DFT results

When a V_{As} center in ordered AlSb0.75As0.25 (P-43m) (under the most favorable growth conditions for the defect) is calculated with r2SCAN+rVV10 with HSE06 band edges (remark: further charges may be stable), the ΔEf(q = +3) with the Fermi energy at the VBM is 2.53 eV, the ΔEf(q = +2) with the Fermi energy at the VBM is 2.71 eV, the ΔEf(q = +1) with the Fermi energy at the VBM is 2.55 eV, the ΔEf(q = 0) with the Fermi energy at the VBM is 3.30 eV, the ΔEf(q = -1) with the Fermi energy at the VBM is 3.93 eV and the ΔEf(q = -2) with the Fermi energy at the VBM is 5.44 eV. When a V_{Sn} center in Ba3SnP3 (P21/c) (under the most favorable growth conditions for the defect) is calculated with r2SCAN+rVV10 with HSE06 band edges (remark: further charges may be stable), the ΔEf(q = +2) with the Fermi energy at the VBM is 0.53 eV, the ΔEf(q = 0) with the Fermi energy at the VBM is 1.86 eV, the ΔEf(q = -2) with the Fermi energy at the VBM is 3.54 eV, the ΔEf(q = -3) with the Fermi energy at the VBM is 4.26 eV and the ΔEf(q = -4) with the Fermi energy at the VBM is 5.14 eV. When a Cu_{i} center in CuAu-ordered copper indium sulfide (P-4m2) (under the most favorable growth conditions for the defect) is calculated with r2SCAN with HSE06 band edges, the ΔEf(q = +1) with the Fermi energy at the VBM is 0.54 eV and the ΔEf(q = 0) with the Fermi energy at the VBM is 1.66 eV. We ran r2SCAN+rVV10 with HSE06 band edges on Tm on Bi's site in rhombohedral Bi2Se3 (R-3m) (in the growth that favours it most) and found that its ΔEf(q = +2) with the Fermi energy at the VBM is 0.90 eV and its ΔEf(q = 0) with the Fermi energy at the VBM is 0.10 eV. When a Ta_{i} center in scandium tantalate (ScTaO4) (Pnc2) (under the most favorable growth conditions for the defect) is calculated with r2SCAN with HSE06 band edges, the ΔEf(q = -1) with the Fermi energy at the VBM is 8.95 eV. We ran r2SCAN with HSE06 band edges on interstitial Au in zinc-blende GaAs (F-43m) (in the growth that favours it most) and found that its ΔEf(q = +3) with the Fermi energy at the VBM is 2.67 eV, its ΔEf(q = +2) with the Fermi energy at the VBM is 2.25 eV, its ΔEf(q = +1) with the Fermi energy at the VBM is 1.87 eV and its ΔEf(q = 0) with the Fermi energy at the VBM is 3.21 eV. We ran r2SCAN+rVV10 with HSE06 band edges on a Mg_{Y} center in YBiSe3 (P21/m) (under the most favorable growth conditions for the defect) and found that its ΔEf(q = +1) with the Fermi energy at the VBM is 1.72 eV, its ΔEf(q = 0) with the Fermi energy at the VBM is 1.21 eV and its ΔEf(q = -1) with the Fermi energy at the VBM is 1.22 eV. We ran r2SCAN+rVV10 with HSE06 band edges on a Cu_{In} center in indium(III) phosphide (InP) (under the most favorable growth conditions for the defect) (remark: further charges may be stable) and found that its ΔEf(q = 0) with the Fermi energy at the VBM is 2.05 eV, its ΔEf(q = -1) with the Fermi energy at the VBM is 2.21 eV and its ΔEf(q = -2) with the Fermi energy at the VBM is 3.04 eV. We ran r2SCAN with HSE06 band edges on an I_{Se} center in cubic iron diselenide (under the most favorable growth conditions for the defect) and found that its ΔEf(q = +1) with the Fermi energy at the VBM is 1.45 eV and its ΔEf(q = 0) with the Fermi energy at the VBM is 3.02 eV. We ran r2SCAN with HSE06 band edges on a Sn_{In} center in CaIn2F8 (C2/m) (under the most favorable growth conditions for the defect) and found that its ΔEf(q = +1) with the Fermi energy at the VBM is -4.51 eV, its ΔEf(q = 0) with the Fermi energy at the VBM is 1.22 eV and its ΔEf(q = -1) with the Fermi energy at the VBM is 6.40 eV. We ran r2SCAN with HSE06 band edges on a Mg_{Lu} center in lutetium tantalate (LuTaO4) (I41/a) (under the most favorable growth conditions for the defect) and found that its ΔEf(q = +1) with the Fermi energy at the VBM is 1.35 eV and its ΔEf(q = -1) with the Fermi energy at the VBM is 3.37 eV. When a S_{O} center in indium gallium zinc oxide (ZnInGaO4) (R3m) (3a site (0, 0, 0.36), most favorable growth conditions for the defect) is calculated with r2SCAN with HSE06 band edges (remark: further charges may be stable), the ΔEf(q = +4) with the Fermi energy at the VBM is -2.01 eV, the ΔEf(q = +3) with the Fermi energy at the VBM is -0.88 eV, the ΔEf(q = +2) with the Fermi energy at the VBM is -0.35 eV, the ΔEf(q = +1) with the Fermi energy at the VBM is 0.46 eV and the ΔEf(q = 0) with the Fermi energy at the VBM is 1.41 eV.